First-principles data

## trigonal Cl6 Cu1 Na1 Zr1 [#163]
r²SCAN+rVV10 results
electron mass (in the ab plane): 6.5 m_e

## tetragonal Ba1 Cu1 P1 [#109]
r²SCAN results
electron mass (in the ab plane): 0.19 m_e
electron mass (along c): 0.22 m_e

## monoclinic Cl4 F2 K2 Ta1 [#12]
r²SCAN+rVV10 results
electron mass (along b): 6.8 m_e
electron mass (along a): 10 m_e

## K4Y3PuSe8 [R-3m]
r²SCAN+rVV10 results
electron mass (in the ab plane): 6.2 m_e

## orthorhombic Cu2 O3 Si1 [#36]
r²SCAN results
electron mass (along a): 0.54 m_e
electron mass (along b): 0.75 m_e
electron mass (along c): 1.4 m_e

## triclinic C16H24Br2N4O2S2 [#2]
r²SCAN+rVV10 results
electron mass (at 13° from b): 2.6 m_e
electron mass (at 13° from the normal to the bc plane): 3.4 m_e
electron mass (normal to the ab plane): 39 m_e

## RbSnH3 [Pnma]
r²SCAN results
electron mass (along c): 0.65 m_e
electron mass (along b): 0.75 m_e
electron mass (along a): 1.2 m_e

## rhombohedral Ac1 O6 Ra2 Ru1 [#148]
r²SCAN results
electron mass (in the ab plane): 1.2 m_e
electron mass (along c): 1.1 m_e

## wurtzite beryllium sulphide
r²SCAN results
electron mass (in the ab plane): 0.52 m_e
electron mass (along c): 0.30 m_e

## Pb2SnS3 [Imm2]
r²SCAN+rVV10 results
electron mass (along b): 0.13 m_e
electron mass (along a): 0.16 m_e
electron mass (along c): 0.20 m_e

## monoclinic Br2 I4 Tl2 U1 [#12]
r²SCAN+U results
electron mass (at 15° from a): 4.0 m_e
electron mass (along b): 10 m_e
electron mass (at 15° from the normal to the ab plane): 17 m_e

## orthorhombic Ac2 Cl1 F5 [#71]
r²SCAN results
electron mass (along c): 0.44 m_e
electron mass (along a): 0.47 m_e
electron mass (along b): 0.75 m_e

## monoclinic C10H8Cl2I2N2Pt [#15]
r²SCAN+rVV10 results
electron mass (at 16° from the normal to the ab plane): 5.2 m_e
electron mass (at 16° from a): 11 m_e
electron mass (along b): 11 m_e

## Li3Y2NpSe6 [C2/m]
r²SCAN results
electron mass (along b): 0.38 m_e
electron mass (along a): 0.38 m_e
electron mass (normal to the ab plane): 0.58 m_e

## magnetoplumbite-type SrGa3Cr9O19
r²SCAN+U results
electron mass (in the ab plane): 1.6 m_e

## monoclinic Al1 F7 Tl4 [#12]
r²SCAN+rVV10 results
electron mass (along b): 0.34 m_e
electron mass (at 3° from [10−1]): 1.6 m_e
electron mass (at 13° from [101]): 5.3 m_e

## orthorhombic Nb1 O6 Rb1 W1 [#74]
r²SCAN results
electron mass (along a): 0.67 m_e
electron mass (along c): 1.3 m_e
electron mass (along b): 1.6 m_e

## orthorhombic Cl6 K2 V1 [#58]
r²SCAN+U+rVV10 results
electron mass (along a): 1.2 m_e
electron mass (along b): 2.5 m_e
electron mass (along c): 16 m_e

## C15H15Br2Cu2N3O3 [P-1]
r²SCAN+rVV10 results
electron mass (at 25° from the normal to the bc plane): 5.3 m_e
electron mass (at 5° from [110]): 12 m_e

## monoclinic Cr1 S6 Sc2 Tl3 [#12]
r²SCAN results
electron mass (at 4° from a): 0.94 m_e
electron mass (along b): 2.8 m_e
electron mass (at 4° from the normal to the ab plane): 3.6 m_e

## orthorhombic Ag1 Cl5 K2 Zn1 [#36]
r²SCAN+rVV10 results
electron mass (along a): 0.32 m_e
electron mass (along c): 0.54 m_e
electron mass (along b): 0.73 m_e

## triclinic C22H18Cl2N2Pd [#2]
r²SCAN+rVV10 results
electron mass (at 12° from the normal to the ac plane): 14 m_e
electron mass (at 14° from a): 37 m_e

## monoclinic Ba4 Br4 Si1 [#12]
r²SCAN+rVV10 results
electron mass (along b): 0.38 m_e
electron mass (at 6° from [10−1]): 0.55 m_e
electron mass (at 28° from [101]): 1.1 m_e

## V4Mo2O13 [P1]
r²SCAN+U results
electron mass (at 41° from the normal to the ac plane): 2.4 m_e
electron mass (at 14° from the normal to the ab plane): 13 m_e
electron mass (at 41° from a): 18 m_e